crystal, symmetry, system, method, remark, result
amorphous Ga-Zn mixed oxide with a molar Ga-to-Zn ratio of 1:5, -, "O atom (neighbours Zn at 1.84 Å (which has 3 O), Zn at 1.89 Å (4 O), Zn at 1.94 Å (4 O); 2.89 Å from the defect) at an O vacancy (charge 0; the missing O was bonded to 1 Ga and 2 Zn; nearest metals Ga at 1.6 Å, Zn at 1.7 Å, Zn at 2.4 Å, Zn at 2.8 Å and Zn at 2.8 Å)", r2SCAN, not checked against measurements; a learned potential made the glass; with the core hole its sign may differ, initial-state contribution to the O 1s binding energy shift from the average over O atoms in the defect-free film -0.49 eV; change in the atom's initial-state O 1s binding energy on introducing the defect 0.45 eV
Ru(CO)₃ adsorbed on the Ru(0001) surface, -, -, r2SCAN+rVV10//rev-vdW-DF2, the same calculation in rev-vdW-DF2 missed its lab check, "ΔE_f [Ru(s), CH₄(g), H₂O(g), H₂(g) reference] 4.07 eV"
bare TiN(100) surface, -, "surface Ti atom (bonded to 5 N, and to Cl of the adsorbate; 0.1 Å below the adsorbate-free surface's top heavy atom; one of 3 alike) beside intact adsorbed SiHCl3, coverage 0.86 per nm²", r2SCAN on r2SCAN+rVV10 geometries, "at best metastable, as a reacted form is lower", "ground-state q_Bader(Ti) 1.81 e; Bader charge on Ti in the core-hole state, including the charge of the hole 1.43 e; range of initial-state Ti 2p3/2 core-level shifts among like atoms (max − min) 0.06 eV"
a-InGaZnO (In:Ga:Zn = 2:1:3), -, "In atom (bonded to 6 O; 3.55 Å from the defect) at an O vacancy (charge 0; the missing O was bonded to 1 In and 2 Zn; nearest metals In at 1.2 Å, Zn at 2.3 Å, Zn at 2.4 Å, In at 3.0 Å and Zn at 3.1 Å)", LAK on r2SCAN geometries, "such values missed their lab check, which had only other elements; a learned potential made the glass; includes a lasting rearrangement of the glass", ¹¹⁵In nuclear quadrupole coupling constant (C_Q) -129 MHz
amorphous-phase In₂O₃, -, "In atom (bonded to 6 O; 3.81 Å from the defect) at an O vacancy holding one H (charge +1; as H on metal; the missing O was bonded to 3 In; nearest metals In at 2.2 Å, In at 2.2 Å, In at 2.3 Å, In at 3.8 Å and In at 3.8 Å)", r2SCAN, "not checked against measurements; a learned potential made the glass; without the cell's charged background, about 0.2 eV higher per unit of positive charge; with the core hole its sign may differ", initial-state contribution to the In 1s binding energy shift from the average over In atoms in the defect-free film 0.10 eV; change in the atom's initial-state In 1s binding energy on introducing the defect 0.13 eV
zb-Zn₀.₆₇Mg₀.₃₃O:Y with Y on 4.17% of cation sites and compensating cation vacancies on 2.08%, -, "stress-free, one quasi-random Zn29Mg16Y2O48 cell", HSE06 on r2SCAN+rVV10 geometries, this method missed its lab check, theoretical electronic band gap (counting any defect levels) 3.04 eV
magnesium aluminate spinel, Fd-3m, point defect Cr_Al, HSE06, this method missed its lab check on levels, no-phonon line energy for electron trapping by the defect in charge state +1 5.70 eV; E_rel (e⁻ capture at q = +1) 1.09 eV; average phonon energy for electron capture in charge state +1 90 meV; Huang–Rhys factor (lower bound) for electron capture in the +1 charge state 12.1; classical barrier height E_b for radiationless electron capture at defect charge +1 4.89 eV; PL peak position for radiative electron capture by the +1 charge state 4.61 eV
amorphous Ga₂O₃ with one added Li atom, -, Fermi level at mid-gap, r2SCAN, not checked against measurements; a learned potential made the glass, stable charge state q 1 e
Hg₂Mg, I4/mmm, r2SCAN structure, PBEsol + Boltzmann transport with a constant relaxation time, the same calculation in r2SCAN missed its lab check on Hall coefficients for a constant mean free path; a component's sign depends on the scattering that is assumed, "ordinary low-field Hall coefficient R_H for B ∥ a at 295 K (negative for electrons) -1.27 ×10⁻¹⁰ m³/C; low-field ordinary Hall coefficient R_H at 295 K for B ∥ c -2.46 ×10⁻¹⁰ m³/C; 295 K ordinary Hall coeff. (low field, avg. over directions, − for electrons, + for holes) -1.67 ×10⁻¹⁰ m³/C"
the gas-phase reaction CH3N(CH3)CH2CH2NCH2 → HN(CH3)2 + CH2CHNCH2, -, -, optB88-vdW//PBE0-D3(BJ), the same calculation in ωB97M-V missed its lab check on main-group barriers, enthalpy of activation at 298 K for a single step 197.6 kJ mol⁻¹
isolated system of one neutral aluminum atom and one neutral manganese atom, -, lowest electronic state found, scalar-relativistic r2SCAN, -, highest occupied molecular orbital energy at a separation of 1.6 Å -4.28 eV; highest occupied molecular orbital energy at a separation of 1.8 Å -4.47 eV; highest occupied molecular orbital energy at a separation of 2 Å -4.11 eV; highest occupied molecular orbital energy at a separation of 2.2 Å -3.87 eV
gas-phase dissociative electron attachment e⁻ + HfCpMe2 → HfMe2 + Cp⁻, -, -, B2GP-PLYP-D3(BJ)//ωB97X-D3(BJ), not checked against measurements; the spin-orbit correction may lower a closed shell slightly too much, minimum energy thermochemically required for the reaction at 0 K 2.74 eV
"Cl atom transfer from adsorbed SiHCl₃ to the Si-terminated CoSi₂(111) surface, leaving SiHCl₂*", -, -, harmonic transition-state theory on rev-vdW-DF2, this method missed its lab check on barriers, "log10 of the forward rate constant in s⁻¹ at 200 °C 1.5; log10 of the forward rate constant in s⁻¹ at 300 °C 3.4; log10 of the forward rate constant in s⁻¹ at 400 °C 4.8; log10 of the reverse rate constant in s⁻¹ at 300 °C, per site at unit coverages -2.8; log10 of the reaction probability per gas-surface collision at 300 °C -9.5"
gas-phase proton-transfer reaction NbI₅ + CH₃OH → Nb(CH₃O)I₄ + HI, -, -, ωB97X-D3(BJ), -, distance between the Nb and I atoms of the reacting bond in the first reactant 2.60 Å; MBO of the reacting Nb–I bond in reactant 1 1.27; Hirshfeld atomic charge on niobium in reactant 1 0.46 e; H–O interatomic distance for the bond undergoing reaction in the second reactant 0.96 Å; Mayer bond order (MBO) of the reactive H–O bond in the second reactant 0.98
the reaction Ir(MeCp)(cod)* → Ir(MeCp)* + cod* on Ir(211), -, "cod: 1,5-cyclooctadiene", rev-vdW-DF2, this method missed its lab check; DFT didn't follow the whole path; an earlier saddle may be higher, "E_TS − E_IS, with the adsorbed reactant as initial state 0.78 eV; E_TS − E(gas-phase reactant) -3.58 eV"
hydroxylated wurtzite ZnO(0001) (5.6 bridging OH/nm²), -, "surface O atom (bonded to 2 Zn, and to Zn of the adsorbate; 0.2 Å above the adsorbate-free surface's top heavy atom) beside the adsorbed product of the step O-ZnEt* + H2O → O-Zn(OH)* + C2H6 (earlier: ZnEt2 binds at O-H and loses Et as C2H6), coverage 0.92 per nm²", PBEsol ΔSCF on r2SCAN+rVV10 geometries, "its lab check passed, but had no case like this; the slab has an unscreened polarization field; the slab's own field lowers the top's lines by roughly 0.2 eV against the substrate's; the product may have lower forms", "O 1s binding energy (referenced to the vacuum level of the adsorbate-free surface, calibrated to one measured line) 532.79 eV; O 1s relative binding energy (substrate line set to zero) -0.73 eV"
MoO₂(C₂H₅)I adsorbed on the Mo(110) surface, -, -, rev-vdW-DF2, -, "Bader charge on the adsorbate (net) -2.18 e; work-function difference between the surface with and without the adsorbate, one adsorbate per 1.12 nm² -0.89 eV; ω_max of the adsorbate (harmonic) 3043 cm^-1"
GaP, F-43m, "in tension along [110], other stresses relaxed", HSE06 on r2SCAN geometries, on a coarse k-mesh that may miss the band edges, band gap at the r2SCAN maximum stress 0.34 eV
gaseous Co(NH2)(chd)⁻, -, "quartet, anion of: amido(1,3-cyclohexadiene)cobalt", PBE0-D3(BJ)//ωB97X-D3(BJ), "the doublet is spin-contaminated, so the true gap may differ much; a ground state's spin is unsure", doublet-state electronic energy with respect to the quartet state 0.00 eV
electron-induced dipolar dissociation of gaseous NiBr₂ into Br⁻ and NiBr⁺, -, -, r2SCAN-D4//ωB97X-D3(BJ), not checked against measurements; a ground state's spin is unsure, minimum energy thermochemically required for the reaction at 0 K 8.94 eV
"bare NiSi(010), in the setting Pnma, whose b is the shortest axis", -, "C atom (in CH3; bonded to 3 H, and to Si of the surface; 1.9 Å above the adsorbate-free surface's top heavy atom) of reacted GaMe3 (split into CH3Ga (on Ni and Si) and 2 × CH3 (on Si)), coverage 0.89 per nm²", PBEsol ΔSCF on r2SCAN+rVV10 geometries, "not checked against measurements; the thin slab distorts; the surface is metastable, as it has a lower form; other products may be lower", C 1s XPS chemical shift vs. gas-phase Ga(CH3)3 (C bonded to 3 H and Ga) after adding the surface's pre-adsorption work function -1.38 eV
amorphous In-Zn mixed oxide with a molar In-to-Zn ratio of 1:1, -, "Zn atom (with a share of the trapped electrons; neighbours O at 1.90, 1.94 and 1.97 Å; nearest metal Zn at 3.04 Å; 2.55 Å from the defect) at an O vacancy (charge 0; the missing O was bonded to 3 In and 1 Zn; nearest metals In at 2.0 Å, In at 2.4 Å, Zn at 2.6 Å, In at 2.8 Å and Zn at 3.4 Å)", LAK ΔSCF on r2SCAN geometries, not checked against measurements; a learned potential made the glass, Zn 2p BE shift vs. mean Zn BE of the defect-free film 0.45 eV
"O vacancy in the interface region of SiO₂ on Si(001), model 2", -, "5.2 Å into the amorphous SiO2 from interface 1, at a site bonded to 2 Si", HSE06, one site in one model; one charge is only metastable; this method missed its lab check, "trap energy E_T − E_V for the +1/0 transition, with respect to the a-SiO₂ valence band 2.13 eV; CTL (+1/0) depth below the a-SiO₂ CBM 5.34 eV"
"Cl atom transfer from adsorbed SiClF₃ to the Si-terminated TaSi₂(10-12) surface, leaving SiF₃*", -, -, harmonic transition-state theory on RPBE//rev-vdW-DF2, -, "log10 of the reverse rate constant in s⁻¹ at 300 °C, per site at unit coverages 1.9; log10 of the reaction probability per gas-surface collision at 300 °C -11.5"
"SiCl₄ adsorption complex on hydroxylated m-ZrO₂(-111) (2.3 terminal OH/nm², 2.3 bridging OH/nm², 2.3 H₂O/nm²)", -, "coverage 0.75 per nm², reacted: split into SiCl3 (on O) and Cl (on Zr), 1 Si-Cl bond opened", HSE06-D3//r2SCAN+rVV10, not checked against measurements; other products may be lower, "adsorption energy with surface reaction, referenced to the gas-phase molecule (exothermic negative) -2.68 eV"
CuAl2, I4/mcm, "interstitial Cl, most stable site, Cl next to 4 Al", r2SCAN, "rough, from a coarse k-mesh", trace of the relaxation volume tensor 28.3 Å^3
a Ga dangling bond (backed by two As and one O) near the interface of Al2O3 on Ga-terminated GaAs(001), -, "0.8 Å into the GaAs from interface 1, the upper cation-terminated (001) face of GaAs against Al2O3, total charge +1, reaction: Ga-H → bare Ga + H in a nearby bond", r2SCAN, "one path at one site in one model; the bonds that change differ from those named; the products have a lower arrangement; only H's modes are counted, with one too many at the saddle; not checked against measurements", "zero-point vibrational energy (ZPVE) correction to the forward barrier height, with H -0.001 eV; zero-point energy contribution to the forward reaction barrier for deuterium -0.001 eV; ΔE_ZPE,rev (H) -0.009 eV; ΔZPE‡_rev (D) -0.007 eV; ZPE(final state) − ZPE(initial state), H isotope 0.008 eV; zero-point energy contribution to ΔE of reaction, with deuterium 0.006 eV"
the aqueous cleavage of the Ge-O bond of Ge(OH)3-OGe(OH)3 (a cluster model of GeO2) by HF2⁻, -, "3 further explicit waters, etchant at 1 mol/L, associative path", LC-ωPBE-D3(BJ)/SMD//B3LYP-D4, this method missed its lab check; the change with temperature is unreliable, log10(k_Eyring/s⁻¹) per bond at 80 °C with 1 mol/L etchant 6.8
gas-phase electron-impact dissociative ionization InF + e⁻ → In⁺ + F + 2e⁻, -, -, B2GP-PLYP-D3(BJ)//ωB97X-D3(BJ), not checked against measurements, minimum energy thermochemically required for the reaction at 0 K 11.09 eV
O at the coincidence interface of Mo(110) with Ru(0001), -, "most stable site, one solute atom per 1.05 nm², matched at 15:16 surface cells, rotated by 24.7°, Ru strained by 3% and 0.9%", r2SCAN, "an idealized interface, with no sites tried inside the Ru", distance between the oxygen solute and its closest molybdenum neighbor 1.97 Å; Bader charge of the O solute -1.24 e; O solute Voronoi volume 10.4 Å^3
diamond cubic silicon, -, "point defect Cl_Si, net spin 0 μB at charge +1 and 1 μB at charge 0", HISS, the spin is unsure; may be a broken-symmetry spin state; such values missed their lab check, "vertical transition energy for radiative electron capture, initial charge state +1 0.30 eV; E_abs for electron photoemission to the conduction band from q = 0 (vertical) 0.79 eV; vertical transition energy for radiative hole capture, initial charge state 0 0.63 eV; vertical optical transition energy for hole ionization at q = +1 1.13 eV"
pristine C54-TiSi₂(001), -, "reaction [C4H12NSi]* + Hf(NMe2)4 → NMe2* + [C4H12NSi]Hf(NMe2)3* (Hf(NMe2)4 = tetrakis(dimethylamido)hafnium) at a full inhibitor layer of bis(dimethylamino)dimethylsilane (bound by SiMe2(NMe2)2 → SiC4H12N* + C2H6N*; 1.3 per nm²), 1.57 nm² cell, gas at 10 Pa", transition-state theory on optB88-vdW//r2SCAN+rVV10, "not checked against measurements; from a constrained structure, not a true saddle; other bonds change too; the final products' energy is unknown; the slab has a lower form; with estimated vibrations", "log10 of the net rate per site in s⁻¹ at 150 °C, ignoring competing reactions -40.8; log10 of the net rate per site in s⁻¹ at 250 °C, ignoring competing reactions -34.4; log10 of the net rate per site in s⁻¹ at 350 °C, ignoring competing reactions -30.0"